Computed values

Formula	Space group	Method	ΔE_f [eV/atom]
Sc5Rh4Pt	P4/mmm, no. 123	r²SCAN	-1.1
Rb2SCl4	I4/mmm, no. 139	r2SCAN+rVV10	-1.4
Zr3RuCu	Cmcm, no. 63	r²SCAN	-0.3
Sr4PdIn3	Pmm2, no. 25	r²SCAN	-0.6
BaPbF4	P4/mmm, no. 123	r²SCAN	-3.4
TaV2W2Si10	I4/mmm, no. 139	r²SCAN	-0.4
SrAlPuO6	P-31c	r²SCAN	-2.8
Zn2SnGeN4	Pmn21, no. 31	r²SCAN	-0.2
ZnMnInS4	Imma, no. 74	r²SCAN	-0.8
Ca2Ag5Ga3	Cmc21	r²SCAN	-0.2
C16H15FO4	P-1, no. 2	r2SCAN+rVV10	-0.3
YMg2ZrAu4	P4/mmm, no. 123	r²SCAN	-0.7
Ba6IrIn2	P21/c, no. 14	r²SCAN	-0.4
AgAl2	Pmmn, no. 59	r²SCAN	0.0
calcium ruthenium trioxide	I4/mcm, no. 140	r²SCAN	-2.0
Na2PdO2	Immm	r²SCAN	-1.2
NbV2Mn3	P4/mmm, no. 123	r²SCAN	-0.1
Hf2ZrGe	Cmcm, no. 63	r²SCAN	-0.5
RaSr2Bi2	P-3m1, no. 164	r2SCAN+rVV10	-1.1
Zr2Co3Si	P63/mmc, no. 194	r²SCAN	-0.5
Bi2CuF11	P-1	r2SCAN+U	-2.0
orthorhombic CuGeO3	Pmma	r2SCAN+U	-1.5
Hf3TiC2As2	P3m1, no. 156	r²SCAN	-1.1
Rh5Sn	C2/m, no. 12	r²SCAN	-0.1
Rb2MgZnF6	Fm-3m, no. 225	r²SCAN	-3.2
La2AuO4	Cmce, no. 64	r²SCAN	-2.7
NiPd6Cu2	Fmmm, no. 69	r²SCAN	-0.1
KPuGeS3	P21/m	r2SCAN+rVV10	-1.4
PdIn2Sn2	I41/amd, no. 141	r²SCAN	-0.1
LuMo2O7F	P2/c	r²SCAN	-2.7
LaInS3	P21/m, no. 11	r2SCAN+rVV10	-1.6
MgAu12Al6	R-3, no. 148	r²SCAN	-0.3